DFT results

- 3C-SiC [F4̄3m, #216], defect pair of a boron-on-carbon substitution and a boron-on-carbon substitution, 3C polytype, charge +1, spin 1/2, about Cs symmetry, nucleus: Si with 3 C at 1.86 to 1.90 Å and 1 B at 2.14 Å, 2.14 Å from the atom with the most spin, mean of 2 alike: DFT-HSE06 (remark: probably depends on the cell's size; the isotropic part lacks core polarization) smallest-magnitude principal value of the ²⁹Si hyperfine tensor 2.51 MHz, ²⁹Si hyperfine parameter A_2 (principal values ordered by magnitude) 3.14 MHz, largest-magnitude principal value of the ²⁹Si hyperfine tensor -14.3 MHz
- diamond cubic Si [Fd3̄m, #227], defect pair of an interstitial lithium atom and a silicon vacancy, charge +1, spin 1, about C3v symmetry, nucleus: Si with 4 Si at 2.35 to 2.36 Å, 5.78 Å from the atom with the most spin, mean of 6 alike: DFT-HSE06 (remark: the isotropic part lacks core polarization) smallest-magnitude principal value of the ²⁹Si hyperfine tensor -2.34 MHz, ²⁹Si hyperfine parameter A_2 (principal values ordered by magnitude) -2.47 MHz, largest-magnitude principal value of the ²⁹Si hyperfine tensor -5.54 MHz